* a-WO3 with 4.1 OH/nm² (W native oxide model), reaction O-H* + Ru(tmm)(CO)3 → O-Ru(CO)3(tmm·H)* (Ru(tmm)(CO)3 = tricarbonyl(trimethylenemethane)ruthenium), 1.46 nm² supercell, gas pressure 10 Pa: transition-state theory on HSE06-D3(BJ)//r²SCAN+rVV10 (remark: r2SCAN+rVV10 missed its lab check on sticking probabilities; one patch of a glass that a learned potential made) Arrhenius parameter E_a for the rate constant from the adsorbed state at 250 °C 0.71 eV, log k (base 10, k in s⁻¹) for the surface reaction from the adsorbed state at 250 °C 5.7, log10(k_−1/s⁻¹) for the reverse step at 250 °C 2.6, log10 of the one-way (forward) rate per site in s⁻¹ at 250 °C, with no reverse reaction -2.2
* bare TiN(100) surface, reaction Ru(dmbd)(CO)3 → Ru(dmbd)(CO)2* + CO* (Ru(dmbd)(CO)3 = tricarbonyl(2,3-dimethylbutadiene)ruthenium) at a full inhibitor layer of pyridine (bound by pyridine → C5H4N* + ½ H2; 4.5 per nm²), less one molecule per cell,, 1.78 nm² supercell, gas pressure 10 Pa: transition-state theory on r²SCAN+rVV10 (remark: not checked against measurements; its electronic state is in doubt; with estimated vibrations) Arrhenius parameter E_a for the rate constant from the adsorbed state at 250 °C 1.48 eV, log10 of the prefactor of the reaction from the adsorbed state in s⁻¹ at 250 °C 11.8, log k (base 10, k in s⁻¹) for the surface reaction from the adsorbed state at 250 °C -2.4, log10 of the one-way (forward) rate per site in s⁻¹ at 250 °C, with no reverse reaction -13.0
* disordered RuO2 layer on Ru(0001), with 3.8 OH per nm² (a model of ruthenium's native oxide), reaction O-H* + Hf(NMe2)4 → O-Hf(NMe2)3* + HNMe2 (Hf(NMe2)4 = tetrakis(dimethylamido)hafnium) at a full inhibitor layer of (dimethylamino)trimethylsilane (bound by SiMe3(NMe2) + H* → SiC3H9* + C2H7N; 2.5 per nm²), 1.57 nm² cell, gas at 10 Pa: transition-state theory on r²SCAN+rVV10 (remark: not checked against measurements; a surface atom is drawn up, over an unknown barrier; from a constrained structure, not a true saddle; its electronic state is in doubt; one patch of a glass that a learned potential made; the top may be a constrained point on the way into the layer; with estimated vibrations) Arrhenius parameter E_a for the rate constant from the adsorbed state at 250 °C 1.27 eV, log10 of the prefactor of the reaction from the adsorbed state in s⁻¹ at 250 °C 10.0, log k (base 10, k in s⁻¹) for the surface reaction from the adsorbed state at 250 °C -2.2, log10(k_−1/s⁻¹) for the reverse step at 250 °C -0.6, base-10 logarithm of the reactive sticking coefficient, 250 °C -15.5
* Cu2O(100) with 5.6 bridging OH per nm² (a model of copper's native oxide), carrying the product of O-H* + RuO4 → O-RuO3(OH)*, reaction RuO3(OH)* + H2 → (RuO3(OH)·H2)* (with its H-H bond parted), 1.43 nm² supercell, gas pressure 10 Pa: transition-state theory on rev-vdW-DF2//r²SCAN+rVV10 (remark: not checked against measurements; the precursor's own reaction is doubtful) Arrhenius parameter E_a for the rate constant from the adsorbed state at 250 °C 0.39 eV, log k (base 10, k in s⁻¹) for the surface reaction from the adsorbed state at 250 °C 7.1, log10(k_−1/s⁻¹) for the reverse step at 250 °C -9.5, base-10 logarithm of the reactive sticking coefficient, 250 °C -6.0
* bare Cu(111), reaction Ru(tmm)(CO)3 → Ru(tmm)(CO)2* + CO* (Ru(tmm)(CO)3 = tricarbonyl(trimethylenemethane)ruthenium) at a full inhibitor layer of hexafluoroacetylacetone (enol) (bound by Hhfac → C5HO2F6* + ½ H2; 2.7 per nm²), less one molecule per cell,, 1.48 nm² cell, gas at 10 Pa: transition-state theory on r²SCAN+rVV10 (remark: not checked against measurements; the inhibitors move aside, over an unknown barrier; with estimated vibrations) Arrhenius parameter E_a for the rate constant from the adsorbed state at 250 °C 0.43 eV, log10 of the prefactor of the reaction from the adsorbed state in s⁻¹ at 250 °C 13.1, log k (base 10, k in s⁻¹) for the surface reaction from the adsorbed state at 250 °C 8.9, log10(k_−1/s⁻¹) for the reverse step at 250 °C 7.0, log10 of the one-way (forward) rate per site in s⁻¹ at 250 °C, with no reverse reaction 4.2
* a-Al2O3 slab with 7.2 surface OH per nm², reaction OH* + Hthd → thd* + H2O (Hthd = 2,2,6,6-tetramethyl-3,5-heptanedione (enol)), 2.22 nm² supercell, gas pressure 10 Pa: transition-state theory on ωB97M-V//r²SCAN+rVV10 (remark: r2SCAN+rVV10 missed its lab check on sticking probabilities; one patch of a glass that a learned potential made; the slab has a lower form) Arrhenius parameter E_a for the rate constant from the adsorbed state at 250 °C 0.58 eV, log k (base 10, k in s⁻¹) for the surface reaction from the adsorbed state at 250 °C 6.5, log10(k_−1/s⁻¹) for the reverse step at 250 °C 9.0, base-10 logarithm of the reactive sticking coefficient, 250 °C 0.0
* Ru (0001), bare, reaction Ru(cymene)(chd) → C16H21Ru* + H* (by C-H scission; Ru(cymene)(chd) = (1,3-cyclohexadiene)(p-cymene)ruthenium) at a full inhibitor layer of acetic acid (bound by AcOH → C2H3O2* + ½ H2; 7.6 per nm²), less one molecule per cell,, 1.57 nm² supercell, gas pressure 10 Pa: transition-state theory on rev-vdW-DF2//r²SCAN+rVV10 (remark: not checked against measurements; with estimated vibrations) Arrhenius parameter E_a for the rate constant from the adsorbed state at 250 °C 1.55 eV, log k (base 10, k in s⁻¹) for the surface reaction from the adsorbed state at 250 °C -2.6, log10(k_−1/s⁻¹) for the reverse step at 250 °C 9.9, base-10 logarithm of the reactive sticking coefficient, 250 °C -18.0
* Mo (110), bare, reaction Ru(tmm)(CO)3 → Ru(tmm)(CO)2* + CO* (Ru(tmm)(CO)3 = tricarbonyl(trimethylenemethane)ruthenium) at a full inhibitor layer of aniline (bound by aniline → C6H6N* + ½ H2; 2.6 per nm²), less one molecule per cell,, 1.54 nm² supercell, gas pressure 10 Pa: transition-state theory on rev-vdW-DF2//r²SCAN+rVV10 (remark: not checked against measurements; from a constrained structure, not a true saddle; with estimated vibrations) Arrhenius parameter E_a for the rate constant from the adsorbed state at 250 °C 1.58 eV, log k (base 10, k in s⁻¹) for the surface reaction from the adsorbed state at 250 °C -2.1, log10(k_−1/s⁻¹) for the reverse step at 250 °C 8.5, log10 of the one-way (forward) rate per site in s⁻¹ at 250 °C, with no reverse reaction -2.1
* Si0.5Ge0.5(100)-(2×1) with the dangling bond of each dimer atom saturated by one Cl, reaction PCl3 → PCl2* + Cl* (opening one of the surface's Si-Ge bonds), 1.22 nm² supercell, gas pressure 10 Pa: transition-state theory on optB88-vdW//r²SCAN+rVV10 (remark: r2SCAN+rVV10 missed its lab check on sticking probabilities; one random arrangement of the alloy) Arrhenius parameter E_a for the rate constant from the adsorbed state at 250 °C 1.80 eV, log k (base 10, k in s⁻¹) for the surface reaction from the adsorbed state at 250 °C -5.3, log10(k_−1/s⁻¹) for the reverse step at 250 °C 4.5, log10 of the one-way (forward) rate per site in s⁻¹ at 250 °C, with no reverse reaction -14.1
* amorphous SiO2 after drying, with exposed, strained Si and a free OH coverage of 1.4 per nm², reaction Mo(CO)6 → Mo(CO)5* + CO, 1.45 nm² supercell, gas pressure 10 Pa: transition-state theory on r²SCAN+rVV10 (remark: this method missed its lab check on sticking probabilities; one patch of a glass that a learned potential made; the slab has a lower form) Arrhenius parameter E_a for the rate constant from the adsorbed state at 250 °C 1.30 eV, log10 of the prefactor of the reaction from the adsorbed state in s⁻¹ at 250 °C 13.4, log k (base 10, k in s⁻¹) for the surface reaction from the adsorbed state at 250 °C 0.8, log10(k_−1/s⁻¹) for the reverse step at 250 °C 8.4, base-10 logarithm of the reactive sticking coefficient, 250 °C -11.0
* Si(100) (2×1) reconstructed surface with every dimer atom capped by one H, reaction EtOH → OEt* + H* (by O-H scission, opening one of the surface's Si-Si bonds; EtOH = ethanol), 1.18 nm² supercell, gas pressure 10 Pa: transition-state theory on ωB97M-V//r²SCAN+rVV10 (remark: r2SCAN+rVV10 missed its lab check on sticking probabilities) Arrhenius parameter E_a for the rate constant from the adsorbed state at 250 °C 1.21 eV, log k (base 10, k in s⁻¹) for the surface reaction from the adsorbed state at 250 °C 0.0, log10(k_−1/s⁻¹) for the reverse step at 250 °C -6.0, base-10 logarithm of the reactive sticking coefficient, 250 °C -12.7
* W (110), bare, reaction SiMe2(NMe2)2 → SiMe2(NMe2)* + NMe2* (SiMe2(NMe2)2 = bis(dimethylamino)dimethylsilane), 1.13 nm² supercell, gas pressure 10 Pa: transition-state theory on optB88-vdW//r²SCAN+rVV10 (remark: r2SCAN+rVV10 missed its lab check on sticking probabilities; crowded by its periodic images) Arrhenius parameter E_a for the rate constant from the adsorbed state at 250 °C 0.27 eV, log k (base 10, k in s⁻¹) for the surface reaction from the adsorbed state at 250 °C 9.6, log10(k_−1/s⁻¹) for the reverse step at 250 °C -2.8, base-10 logarithm of the reactive sticking coefficient, 250 °C 0.0
* amorphous Si3N4 with 4.3 NH2 and 4.3 NH per nm², reaction N-H* + MoO2Cl2 → N-MoO2Cl* + HCl at a full inhibitor layer of methanesulfonic acid (bound by MeSO3H + NH2* → CH3SO3* + NH3; 3.4 per nm²), 1.16 nm² cell, gas at 10 Pa: transition-state theory on HSE06-D3(BJ)//r²SCAN+rVV10 (remark: not checked against measurements; its edge-sharing tetrahedra may be unusually reactive; one patch of a glass that a learned potential made; the slab has a lower form; with estimated vibrations) Arrhenius parameter E_a for the rate constant from the adsorbed state at 400 °C 1.74 eV, log k (base 10, k in s⁻¹) for the surface reaction from the adsorbed state at 400 °C 0.2, log10(k_−1/s⁻¹) for the reverse step at 400 °C 5.3, base-10 logarithm of the reactive sticking coefficient, 400 °C -10.9
* a-TiO2 slab with 4.1 surface OH per nm², reaction [C4H10O3P]H* + HfCl4 → [C4H10O3P]HfCl3* + HCl at a full inhibitor layer of butylphosphonic acid (bound by BuPO3H2 + OH* → PC4H10O3* + H2O; 3.4 per nm²), 1.46 nm² supercell, gas pressure 10 Pa: transition-state theory on HSE06-D3(BJ)//r²SCAN+rVV10 (remark: not checked against measurements; an unconfirmed saddle; one patch of a glass that a learned potential made; with estimated vibrations) Arrhenius parameter E_a for the rate constant from the adsorbed state at 250 °C 0.94 eV, log k (base 10, k in s⁻¹) for the surface reaction from the adsorbed state at 250 °C 4.0, base-10 logarithm of the reactive sticking coefficient, 250 °C 0.0
* 4H-SiC(0001), with one H on each top Si atom, reaction Si-H* + Hf(NMe2)4 → Si-Hf(NMe2)3* + HNMe2 (Hf(NMe2)4 = tetrakis(dimethylamido)hafnium), 0.98 nm² cell, gas at 10 Pa: transition-state theory on optB88-vdW//r²SCAN+rVV10 (remark: r2SCAN+rVV10 missed its lab check on sticking probabilities; from a constrained structure, not a true saddle; on the hexagonally stacked one of this polytype's two terraces; with estimated vibrations) Arrhenius parameter E_a for the rate constant from the adsorbed state at 250 °C 1.00 eV, log k (base 10, k in s⁻¹) for the surface reaction from the adsorbed state at 250 °C 0.3, base-10 logarithm of the reactive sticking coefficient, 250 °C -11.8
* a-HfO2 slab with 6.7 surface OH per nm², reaction [C2H3O2]* + Ru(tmm)(CO)3 → [C2H3O2]Ru(tmm)(CO)2* + CO (Ru(tmm)(CO)3 = tricarbonyl(trimethylenemethane)ruthenium) at a full inhibitor layer of acetic acid (bound by AcOH + OH* → C2H3O2* + H2O; 6.7 per nm²), 1.19 nm² supercell, gas pressure 10 Pa: transition-state theory on HSE06-D3(BJ)//r²SCAN+rVV10 (remark: not checked against measurements; an unconfirmed saddle; one patch of a glass that a learned potential made; with estimated vibrations) Arrhenius parameter E_a for the rate constant from the adsorbed state at 250 °C 1.95 eV, log k (base 10, k in s⁻¹) for the surface reaction from the adsorbed state at 250 °C -5.6, log10(k_−1/s⁻¹) for the reverse step at 250 °C 5.0, base-10 logarithm of the reactive sticking coefficient, 250 °C -18.0
* amorphous MoO3 with 4.1 OH/nm² (model of the native oxide on Mo), reaction O-H* + Hf(NMe2)4 → O-Hf(NMe2)3* + HNMe2 (Hf(NMe2)4 = tetrakis(dimethylamido)hafnium) at a full inhibitor layer of aniline (bound by aniline + OH* → C6H6N* + H2O; 2.7 per nm²), less one molecule per cell,, 1.46 nm² supercell, gas pressure 10 Pa: transition-state theory on HSE06-D3(BJ)//r²SCAN+rVV10 (remark: not checked against measurements; from a constrained structure, not a true saddle; one patch of a glass that a learned potential made; the true top may be higher; with estimated vibrations) Arrhenius parameter E_a for the rate constant from the adsorbed state at 250 °C 0.73 eV, log k (base 10, k in s⁻¹) for the surface reaction from the adsorbed state at 250 °C 6.1, log10(k_−1/s⁻¹) for the reverse step at 250 °C -3.0, base-10 logarithm of the reactive sticking coefficient, 250 °C 0.0
* amorphous Ta2O5 with 4.7 OH per nm², reaction O-H* + Ru(tmm)(CO)3 → O-Ru(CO)3(tmm·H)* (Ru(tmm)(CO)3 = tricarbonyl(trimethylenemethane)ruthenium) at a full inhibitor layer of butanethiol (bound by BuSH + OH* → C4H9S* + H2O; 3.1 per nm²), 1.27 nm² cell, gas at 10 Pa: transition-state theory on optB88-vdW//r²SCAN+rVV10 (remark: not checked against measurements; one patch of a glass that a learned potential made; the slab has a lower form; with estimated vibrations) Arrhenius parameter E_a for the rate constant from the adsorbed state at 250 °C 1.55 eV, log k (base 10, k in s⁻¹) for the surface reaction from the adsorbed state at 250 °C -2.3, log10(k_−1/s⁻¹) for the reverse step at 250 °C -0.2, log10 of the one-way (forward) rate per site in s⁻¹ at 250 °C, with no reverse reaction -8.6
* amorphous Si2N2O surface terminated with 1.7 NH2, 3.4 OH and 3.4 NH groups per nm², reaction O-[C3H9Si]* + HfCl4 → O-HfCl3* + [C3H9Si]Cl at a full inhibitor layer of (dimethylamino)trimethylsilane (bound by SiMe3(NMe2) + H* → SiC3H9* + C2H7N; 2.5 per nm²), 1.18 nm² supercell, gas pressure 10 Pa: transition-state theory on HSE06-D3(BJ)//r²SCAN+rVV10 (remark: not checked against measurements; its edge-sharing tetrahedra may be unusually reactive; one patch of a glass that a learned potential made; the slab has a lower form; with estimated vibrations) Arrhenius parameter E_a for the rate constant from the adsorbed state at 250 °C 1.99 eV, log k (base 10, k in s⁻¹) for the surface reaction from the adsorbed state at 250 °C -6.1, log10(k_−1/s⁻¹) for the reverse step at 250 °C 1.2, base-10 logarithm of the reactive sticking coefficient, 250 °C -18.5